1. orthorhombic LaRhO$_3$: optB88-vdW cell parameter a 5.832 Å, b-axis lattice constant 7.919 Å, lattice parameter c 5.507 Å [experiment: a = 3.94 Å (perovskite type, on the paper's own axes)]
2. ZrSiO4 [I41/amd]: BEEF-vdW cell parameter a 6.681 Å, lattice parameter c 6.038 Å [experiment: a = 6.604, c = 5.979 Å (zircon, powder, synthetic, undoped, X-ray diffraction)]